- C₅H₅BrIN (P2₁/m, monoclinic): HISS+SOC calculated bandgap energy 3.25 eV
- PtIrNi (P3m1), on the lattice of PtCoNi: HSE calculated bandgap energy 0.00 eV
- Cu1 Mg4 Pd3 (Fmmm, orthorhombic): HSE calculated bandgap energy 0.00 eV
- C1 Li1 Ru3 (Pm3̄m, cubic), in the LiFe₃C lattice: MS-PBEl calculated bandgap energy 0.00 eV